According to DFT (r2SCAN), Ca3 Rh9 Si2 Sn3 in P-62m has an average net Bader charge per Ca atom of 1.36 e, an average net Bader charge per Rh atom of -0.83 e, an average net Bader charge per Sn atom of 0.54 e and an average net Bader charge per Si atom of 0.88 e.
At the DFT (r2SCAN) level, Ca2 Ge1 Zn3 in Pmc2_1 shows an average net Bader charge per Ca atom of 1.36 e, an average net Bader charge per Zn atom of -0.50 e and an average net Bader charge per Ge atom of -1.22 e.
At the r²SCAN+rVV10 level, α-Bi2O2(SeO3) shows an average net Bader charge per Bi atom of 2.00 e, an average net Bader charge per Se atom of 2.04 e and an average net Bader charge per O atom of -1.21 e.
At the DFT (r2SCAN) level, B1 Fe1 Nb1 in P-62m shows an average net Bader charge per Nb atom of 1.31 e, an average net Bader charge per Fe atom of -0.09 e and an average net Bader charge per B atom of -1.22 e.
At the DFT (r2SCAN) level, Ga6 Ge2 Pd1 in P-62m shows an average net Bader charge per Pd atom of -0.94 e, an average net Bader charge per Ga atom of 0.32 e and an average net Bader charge per Ge atom of -0.49 e.
At the r²SCAN+U+rVV10 level, MnC4H4O4·4H2O in P-1 shows an average net Bader charge per Mn atom of 1.64 e, an average net Bader charge per H atom of 0.45 e, an average net Bader charge per C atom of 0.84 e and an average net Bader charge per O atom of -1.29 e.
At the DFT (r2SCAN) level, Al1 Ge1 K1 O4 in P6_3 shows an average net Bader charge per K atom of 0.88 e, an average net Bader charge per Al atom of 2.58 e, an average net Bader charge per Ge atom of 2.52 e and an average net Bader charge per O atom of -1.49 e.
According to DFT (r2SCAN), Au1 Cu2 Mg8 in C2/m has an average net Bader charge per Mg atom of 1.40 e, an average net Bader charge per Cu atom of -3.71 e and an average net Bader charge per Au atom of -3.78 e.
At the r²SCAN+rVV10 level, C1 La3 Sb1 in Cmcm shows an average net Bader charge per La atom of 1.25 e, an average net Bader charge per C atom of -2.03 e and an average net Bader charge per Sb atom of -1.72 e.
At the r²SCAN+rVV10 level, half-Heusler LiMgBi in F-43m shows an average net Bader charge per Li atom of 0.87 e, an average net Bader charge per Mg atom of 1.52 e and an average net Bader charge per Bi atom of -2.39 e.
At the DFT (r2SCAN) level, Bi12 O20 Sn1 in I23 shows an average net Bader charge per Bi atom of 1.89 e, an average net Bader charge per Sn atom of 2.33 e and an average net Bader charge per O atom of -1.25 e.
According to DFT (r2SCAN), Nb1 Ni5 Sn5 Zr4 in R3m has an average net Bader charge per Zr atom of 1.55 e, an average net Bader charge per Nb atom of 1.13 e, an average net Bader charge per Ni atom of -1.10 e and an average net Bader charge per Sn atom of -0.37 e.